| formula | system | theory | result |
|---|---|---|---|
| the first intermediate in the aqueous cleavage of the Si-As bond of SiH2(OH)-AsH2 (a cluster model of arsenic-doped silicon) by NH2O⁻ | 3 further explicit waters, etchant at 1 mol/L, associative path; at this point: adduct | B3LYP-D4/C-PCM | Si(central)–As(leaving) bond length 2.416 Å |
| first transition state in the aqueous oxidation of the Si-As bond of SiF3-AsH2 (a cluster model of arsenic-doped silicon) by H2O2 | 3 further explicit waters, etchant at 1 mol/L, multistep oxidation; at this point: Si-O forms and H transfer | B3LYP-D4/C-PCM | Si(central)–As(leaving) bond length 2.371 Å; imag. freq. (abs. value) 211 1/cm; length of the partially formed Si-O bond 1.992 Å; forming bond–leaving group bond angle 87 ° |